Calculated properties

Formula	Case	Functional	Remark	Result
non-crystalline In-Ga oxide of metal composition In:Ga = 1:5	O atom (bonded to 1 In and 2 Ga at 1.82 to 2.18 Å), defect-free, quenched sample 6	r²SCAN with semicore states	such values missed their lab check; a learned potential made the glass	¹⁷O NMR quadrupolar coupling parameter C_Q 5.41 MHz
non-crystalline In-Ga oxide of metal composition In:Ga = 1:2	O atom (bonded to 3 Ga; 3.56 Å from the defect) at interstitial H (charge -1; as H on metal; nearest metals Ga at 1.5 Å, Ga at 2.8 Å, Ga at 3.0 Å, Ga at 3.3 Å and In at 3.4 Å)	r2SCAN meta-GGA	such values missed their lab check; a learned potential made the glass; usually not the lowest form at this charge	¹⁷O NMR quadrupolar coupling parameter C_Q 5.97 MHz; quadrupolar asymmetry parameter ηQ 0.40
amorphous In-Ga-Zn oxide (In:Ga:Zn = 1:1:2)	O atom (bonded to 2 In and 1 Zn; 3.62 Å from the defect) at an O vacancy (charge +2; the missing O was bonded to 2 In and 2 Zn; nearest metals Zn at 2.3 Å, In at 2.3 Å, In at 2.3 Å, Zn at 2.8 Å and Zn at 3.2 Å)	LAK on r²SCAN geometries	such values missed their lab check; a learned potential made the glass	¹⁷O NMR quadrupolar coupling parameter C_Q 3.74 MHz
amorphous In-Zn oxide (In:Zn = 2:1)	O atom (bonded to 4 In; 2.32 Å from the defect) at an O vacancy (charge +2; the missing O was bonded to 3 In and 1 Zn; nearest metals In at 2.3 Å, Zn at 2.4 Å, In at 2.7 Å, In at 2.8 Å and In at 3.0 Å)	r2SCAN meta-GGA	such values missed their lab check; a learned potential made the glass; includes a lasting rearrangement of the glass	¹⁷O NMR quadrupolar coupling parameter C_Q -2.17 MHz; quadrupolar asymmetry parameter ηQ 0.81
a-InGaZnO4 at a low density of 4.75 g/cm³	O atom (bonded to 1 In, 1 Ga and 2 Zn; 2.98 Å from the defect) at an O vacancy with one H 3.0 Å away (charge -1; as H on metal; the missing O was bonded to 2 In and 1 Zn; the metals nearest to the vacant site are In at 1.4 Å, In at 2.4 Å, Zn at 2.6 Å, Ga at 3.1 Å and In at 3.7 Å)	HSE06 on r²SCAN geometries	such values missed their lab check; a learned potential made the glass; metals trap two of the electrons, and in HSE06 such forms are almost never as stable as charge +1	¹⁷O NMR quadrupolar coupling parameter C_Q 2.30 MHz
amorphous In-Ga-Zn oxide (In:Ga:Zn = 10:1:1)	O atom (bonded to 2 In and 1 Ga; 3.17 Å from the defect) at interstitial H (charge -1; as a hydroxyl; nearest metals In at 2.4 Å, In at 2.7 Å, In at 2.8 Å, Ga at 2.9 Å and In at 3.4 Å)	HSE06 on r²SCAN geometries	such values missed their lab check; a learned potential made the glass; the structure isn't a minimum in HSE06; it may ionize in a larger cell; metals trap two of the electrons, and in HSE06 such forms are almost never as stable as charge +1; includes a lasting rearrangement of the glass	¹⁷O NMR quadrupolar coupling parameter C_Q 5.53 MHz
a-InGaZnO (In:Ga:Zn = 2:1:3)	O atom (bonded to 2 In and 1 Ga at 1.84 to 2.17 Å), defect-free, quenched sample 3	LAK on r²SCAN geometries	such values missed their lab check; a learned potential made the glass	¹⁷O NMR quadrupolar coupling parameter C_Q 4.87 MHz
non-crystalline In-Ga oxide of metal composition In:Ga = 2:1	O atom (bonded to 3 In and 1 Ga; 3.89 Å from the defect) at interstitial H (charge +1; as a hydroxyl; nearest metals Ga at 2.2 Å, Ga at 2.5 Å, In at 2.7 Å, In at 2.8 Å and Ga at 2.8 Å)	HSE06 on r²SCAN geometries	such values missed their lab check; a learned potential made the glass	¹⁷O NMR quadrupolar coupling parameter C_Q -3.63 MHz
non-crystalline Ga-Zn oxide of metal composition Ga:Zn = 2:1	O atom (bonded to 3 Ga; 3.11 Å from the defect) at interstitial H (charge -1; as a hydroxyl; nearest metals Zn at 2.3 Å, Ga at 2.4 Å, Ga at 2.5 Å, Zn at 2.6 Å and Ga at 3.3 Å)	LAK on r²SCAN geometries	such values missed their lab check; a learned potential made the glass; it may ionize in a larger cell; metals trap two of the electrons	¹⁷O NMR quadrupolar coupling parameter C_Q 5.17 MHz
a-InGaZnO (In:Ga:Zn = 1:4:1)	O atom (bonded to 2 Ga and 1 Zn; 2.37 Å from the defect) at interstitial H (charge -1; as a hydroxyl; nearest metals Ga at 2.4 Å, Ga at 2.6 Å, Zn at 2.7 Å, Ga at 2.8 Å and In at 3.0 Å)	HSE06 on r²SCAN geometries	such values missed their lab check; a learned potential made the glass; it may ionize in a larger cell; metals trap two of the electrons, and in HSE06 such forms are almost never as stable as charge +1	¹⁷O NMR quadrupolar coupling parameter C_Q 4.74 MHz
amorphous Ga-Zn oxide (Ga:Zn = 1:2)	O atom (bonded to 2 Ga and 2 Zn; 4.00 Å from the defect) at an O vacancy holding one H (charge +1; as H on metal; the missing O was bonded to 1 Ga and 2 Zn; nearest metals Ga at 1.7 Å, Zn at 2.0 Å, Zn at 2.1 Å, Ga at 3.0 Å and Zn at 3.4 Å)	LAK on r²SCAN geometries	such values missed their lab check; a learned potential made the glass	¹⁷O NMR quadrupolar coupling parameter C_Q 3.44 MHz
amorphous In-Ga-Zn oxide (In:Ga:Zn = 5:1:6)	O atom (neighbours Zn at 1.91 Å (which has 3 O), Ga at 2.00 Å (5 O), In at 2.20 Å (7 O), In at 2.55 Å (5 O); 2.71 Å from the defect) at an O vacancy with one H 2.5 Å away (charge -1; as H on metal; the missing O was bonded to 3 In; the metals nearest to the vacant site are In at 1.9 Å, In at 2.2 Å, In at 2.4 Å, In at 2.5 Å and Ga at 3.6 Å)	LAK on r²SCAN geometries	such values missed their lab check; a learned potential made the glass; it may ionize in a larger cell; metals trap two of the electrons, and in HSE06 such forms are almost never as stable as charge +1; includes a lasting rearrangement of the glass	¹⁷O NMR quadrupolar coupling parameter C_Q -1.91 MHz; quadrupolar asymmetry parameter ηQ 0.51